First-principles data

According to vdW-DF-C09, VZrCN (P4/nmm) (on the lattice of VTiCN) has an electronic DOS in a window of about ±0.2 eV centered on the Fermi energy of 0.456 states/eV per atom.
According to HSE06, Ca₃La₂ (R3̄m) (at 6 GPa) has an average volume per atom of 33.8 Å^3/atom.
At the PBEsol level, Na₂CdSnSTe₃ (Cm) shows a crystallographic density Dx of 4.496 g cm⁻³, a mean nearest-neighbour distance of 2.663 Å, a unit cell dimension a of 8.317 Å, a unit-cell edge length b of 8.842 Å, a cell length c of 7.466 Å and an interaxial angle β in the conventional cell of 111.4 °.
At the AM05 level, Ag₂Pd₂Al₃ (Imm2) shows an electronic DOS in a window of about ±0.4 eV centered on the Fermi energy of 0.317 states/eV per atom.
At the MACE-MPA-0 (machine-learned potential) level, In₂Ga₃Sb₃As₂ (R3m) shows a minimum optical phonon frequency ω_min at the Γ point (imaginary modes negative) of 30.58 cm^-1.
At the r2SCAN level, WMo₈ (I4/mmm) (+1.2% biaxial strain in the (100) plane) shows an electronic DOS in a window of about ±0.2 eV centered on the Fermi energy of 0.546 states/eV per atom, an elastic strain energy of 7.738 meV per atom and a mean in-plane stress (negative in compression) of 6.497 GPa.
At the PBEsol level, Ag4Au2In (Cm) shows a longitudinal wave velocity of the polycrystalline aggregate of 3.556 km/s, a transverse wave speed cT in a polycrystalline solid of 1.502 km/s and a Debye temperature (elastic) of 195.3 K.
At the LDA level, Ti₄S₅Te₃ (P3m1) (+1.2% uniaxial strain along [11-20]) shows a calculated bandgap energy of 0.00 eV.